r2SCAN+rVV10 gives the reaction SiH3* + H* → SiH2* + H2(g) (elimination from an adsorbed fragment; the group's H leaves with the other site's H) at two neighbouring atoms of a step's edge (Si-SiH3 and Si-H) on otherwise H-terminated Si(001)-(2×1) with nonrebonded SB steps (surface cell area 4.73 nm²) (remark: not checked against measurements) a reaction energy (to the separated products, at the best site found) of 1.14 eV.

HSE06 ΔSCF on r2SCAN geometries gives an oxygen substitutional on sulfur complexed with a molybdenum vacancy defect in molybdenite (molybdenum(IV) sulfide) in P63/mmc (2H polytype, at the measured lattice, charge -2, atom: Mo with 1 O at 1.91 Å and 5 S at 2.35 to 2.45 Å, 1.9 Å from the defect) (remark: such values missed their lab check, which had only other elements) a core-level Mo 3d binding-energy shift (relative to the perfect crystal) of -0.39 eV.

PBE0-D3(BJ)/SMD//B3LYP-D4 with 12 explicit outer waters predicts that the aqueous equilibrium [HfF3(OH)(H2O)2] + HF ⇌ [HfF4(H2O)2] + H2O (remark: not checked against measurements, and ωB97M-V/SMD's mean absolute error on binding constants is 1.8 log units) has a log10 of the equilibrium constant at 25 °C of 4.3.

detailed balance with unit sticking on r2SCAN+rVV10//rev-vdW-DF2 predicts that surface-bound SiH3Cl on silicon-terminated NiSi2(111) (remark: the same calculation in rev-vdW-DF2 missed its lab check on binding energies) has a log10 of the desorption rate constant in s⁻¹ (200 °C) of 12.3, a log10 of the desorption rate constant in s⁻¹ (300 °C) of 12.7 and a log10 of the desorption rate constant in s⁻¹ (400 °C) of 12.9.

r2SCAN-D4//ωB97X-D3(BJ) gives gaseous RuOCl⁻ (quintet, anion of: chlorooxoruthenium) (remark: the singlet is spin-contaminated, so the true gap may differ much) an electronic energy of the singlet relative to the quintet of 0.43 eV.

HSE06 hybrid DFT predicts that the (100)-oriented twin boundary within monoclinic ZrO2 (remark: not checked against measurements) has a work of separation of 3.19 J/m².

rev-vdW-DF2 predicts that freestanding 1T-SnS2 monolayer with one Sn vacancy (remark: the same atoms are lower as another defect; one charge is never the lowest in HSE06 (negative U); such values missed their lab check) has a transition level above valence band (+2/+1) of 0.05 eV, a transition level below conduction band (+2/+1) of 1.43 eV, a transition level relative to the vacuum level (+2/+1) of -6.89 eV, a transition level above valence band (+1/0) of 0.28 eV, a transition level below conduction band (+1/0) of 1.21 eV and a transition level relative to the vacuum level (+1/0) of -6.67 eV.

DFT (PBEsol) predicts that H atoms dispersed at random in the lattice interstices of elemental ruthenium in P63/mmc (N_defects/N_sites = 12.0/100) has a density of states at the Fermi level of 0.75 states/(eV atom).